formula; space group; system; functional; remark; result
double perovskite Ba₂ScTaO₆; Fm3̄m; -; HSE; -; E_form -3.32 eV atom⁻¹
ScIr₂Ga; Fm3̄m; -; PBEsol+SOC; -; electronic DOS in a window of about ±0.2 eV centered on the Fermi energy 0.112 states/eV per atom
Ti₂V₃C₄; C2/m; under 8 GPa pressure; PET-OMAD-S (machine-learned potential); without LO-TO splitting; highest phonon wavenumber at q = 0 (without LO–TO splitting) 762 cm^-1
Sc₂SbAsO₆; R3m; +0.8% equibiaxial strain in (101̄0); r²SCAN; without LO-TO splitting; highest phonon wavenumber at q = 0 (without LO–TO splitting) 757 cm^-1